Computed values

peroxo species hosting self-trapped holes (charge state +2) in amorphous In-Ga-Zn-O (cation composition 5:1:3), on atoms within a few Å of an O site at the top of the valence band, originally bonded to Zn at 2.00 Å, In at 2.09 Å, In at 2.14 Å by HSE (remark: a learned potential made the glass; not checked against measurements, and a related check on crystals missed; a single hole may be bound too weakly; one site in one model) → effective correlation energy U -0.66 eV
amorphous SiO<sub>2</sub> (4.1 OH per nm²) with Mo(NtBu)2(NMe2)2 chemisorbed at a surface O-H site as O-Mo(NtBu)2(NMe2)* after loss of one dimethylamine molecule, H2 adsorbed, 1.45 nm² cell, gas at 10 Pa by transition-state theory on rev-vdW-DF2//r2SCAN+rVV10 (remark: not checked against measurements; one patch of a glass that a learned potential made; the slab has a lower form) → lg θ<sub>eq</sub> for molecular adsorption at 250 °C, with no reactions considered -7.5
one Hf atom replacing one Si atom 3.2 Å under the Si-terminated (110) face of Mo<sub>3</sub>Si by BEEF-vdW on rescaled rev-vdW-DF2 geometries (remark: the same calculation in rev-vdW-DF2 missed its lab check on pure metals) → substitutional formation energy E<sub>form</sub> (Hf supplied by solid hafnium, Si removed to solid silicon) 1.85 eV
aqueous cleavage of the Ge-S bond of Ge(OH)3-SGeH3 (a cluster model of sulfur-passivated germanium) by HF, 3 further explicit waters, etchant at 1 mol/L, associative path by r2SCAN-D4/SMD//B3LYP-D4 (remark: this method missed its lab check; a lower path may exist) → Gibbs free energy barrier at 25 °C (largest rise from the reactants or any preceding minimum) 63.9 kJ/mol, log10 of the Eyring rate constant per bond (s⁻¹) at 25 °C and 1 M etchant 1.6
BaPd<sub>2</sub>Bi<sub>2</sub> (P2<sub>1</sub>/m), r2SCAN structure, axes b < a < c by HSE06 + Boltzmann transport with a constant mean free path (remark: the same calculation in r2SCAN missed its lab check; without dispersion, so weakly bound layers or chains may lie too far apart; so anisotropic that a polycrystal's value can lie far from the mean) → 295 K Hall concentration (unsigned, from the mean Hall coefficient) 9.64 ×10²² cm⁻³, ratio of Hall mobility to mean free path (in nm) at 295 K 0.339 cm²/Vs
amorphous Si<sub>2</sub>N<sub>2</sub>O (1.7 NH<sub>2</sub>/nm², 3.4 OH/nm², 3.4 NH/nm²), reaction OH* + BuSH → SBu* + H2O (BuSH = butanethiol), 1.18 nm² cell, gas at 10 Pa by transition-state theory on HSE06-D3(BJ)//r2SCAN+rVV10 (remark: r2SCAN+rVV10 missed its lab check on sticking probabilities; its edge-sharing tetrahedra may be unusually reactive; one patch of a glass that a learned potential made; the slab has a lower form; with estimated vibrations) → log10 of the forward rate constant from the adsorbed state (s⁻¹) at 250 °C -4.1
clean (110) face of SnO<sub>2</sub> in the tetragonal rutile structure, etch step CHF3(g) → CF2 (near the surface, with no covalent bond to it) + F (on 1 Sn) + H (on 1 O) (CHF3 breaking its C-F bond), 1.29 nm² cell by r2SCAN+rVV10 (remark: sensitive to the slab's thickness; the product is barely a minimum) → dipole change Δμ per cell along the outward surface normal (adsorbed-product state minus starting surface) 0.24 e Å
a-InGaZnO<sub>4</sub> with OH coverage of 6.9 nm⁻², O atom (bonded to H and C; donating an H bond to O) of intact adsorbed acetic acid, coverage 0.86 per nm² by r2SCAN+rVV10 (remark: one small patch, and a learned potential made the glass; the surface is metastable, as it has a lower form) → d(O–H) 1.08 Å, d(O–C) 1.30 Å, H···O distance as donor D in D–H···O 1.38 Å, perpendicular height above the outermost heavy atom of the adsorbate-free substrate 0.4 Å
IrAl (Pm-3m), isolated 0.64 nm thick (110) slab, 3 atomic layers, with 7.9 F atoms/nm² adsorbed in an ordered layer on the top face, 300 K, current along [1-10] by PBEsol on rescaled r2SCAN geometries (remark: not checked against measurements) → ballistic Landauer conductance per unit width at μ − E<sub>F</sub> = -0.2 eV 4.82 G₀/nm, ballistic Landauer conductance per unit width at μ − E<sub>F</sub> = -0.1 eV 4.40 G₀/nm, ballistic Landauer conductance per unit width at μ − E<sub>F</sub> = +0.1 eV 3.04 G₀/nm, ballistic Landauer conductance per unit width at μ − E<sub>F</sub> = +0.2 eV 2.81 G₀/nm
amorphous oxide with a metal composition of In:Ga:Zn = 4:1:1, In atom (bonded to 6 O; 2.11 Å from the defect) at an O vacancy (charge +2; the missing O was bonded to 3 In and 1 Ga; nearest metals Ga at 1.6 Å, In at 2.1 Å, In at 2.5 Å, In at 2.8 Å and In at 3.3 Å) by r²SCAN (remark: such values missed their lab check, which had only other elements; a learned potential made the glass) → ¹¹⁵In nuclear quadrupole coupling constant (C_Q) -115 MHz, quadrupolar asymmetry parameter η<sub>Q</sub> 0.48
thermal ALD of NbSi<sub>2</sub> on Si-terminated NbSi<sub>2</sub>(10-12) using NbCl<sub>5</sub> and then SiH<sub>2</sub>Cl<sub>2</sub>, doses: 10 Pa for 2 s then 100 Pa for 10 s, with 5 s purges by a mean-field microkinetic model on r2SCAN+rVV10//rev-vdW-DF2 (worse than guessing on published processes) (remark: this model missed its lab check; some by-products' volatility is assumed; saturation is unsure, as dense layers rebuild the surface; no growth of NbSi2, with solid Nb3Cl8 favoured; that may be false, as this functional puts deposition too far uphill) → net growth per cycle (GPC) of Nb at 100 °C 0.00 atoms/nm², net growth per cycle (GPC) of Si at 100 °C 0.00 atoms/nm²
WSi2 (I4/mmm), C11b structure, in hydrostatic tension by RPBE (remark: not checked against measurements; in r2SCAN an instability sets in before the peak) → first-peak true stress of the perfect crystal under hydrostatic tensile loading 32.0 GPa, mean linear strain ε<sub>eng</sub> at σ<sub>peak</sub> 12 %
gas-phase reaction Al(Me-amd)(CH3)2 → Al(CH3NC(CH2)NCH3)(CH3) + CH4, Me-amd: N,N'-dimethylacetamidinate by rev-vdW-DF2//PBE0-D3(BJ) (remark: the same calculation in ωB97M-V missed its lab check on main-group barriers) → activation enthalpy at 298 K (one step) 225.9 kJ/mol
antipolar Pbca phase of Hf<sub>0.5</sub>Zr<sub>0.5</sub>O<sub>2</sub> with 12.5% of the cations replaced by La, another 6.25% by Si and 3.12% of the O atoms removed for charge compensation, stress-free, one quasi-random Hf13Zr13La4Si2O62 cell by r2SCAN+rVV10 (remark: not checked against measurements) → ΔE relative to the polar Pca2_1 phase -2.5 meV per formula unit
gas-phase dissociation CH2C≡CH → CHCCH + H, parent molecule: propargyl radical by CCSD(T)//ωB97X-D3(BJ) (remark: not checked against measurements) → bond dissociation energy D_0 4.15 eV
β-Si3N4(0001) with 6.0 NH2 and 6.0 NH per nm², O atom (in C5H13O2Si; bonded to C and Si; one of 2 alike) of the adsorbed product of the step N-H* + Si(nPr)(OMe)3 → N-Si(nPr)(OMe)2* + MeOH, coverage 0.67 per nm² by HSE06 ΔSCF on r2SCAN+rVV10 geometries (remark: its lab check passed, but had no case like this; the product may have lower forms) → E<sub>B</sub>(O 1s) (adsorbate-free surface E<sub>vac</sub> = 0, calibrated to one experimental line) 536.33 eV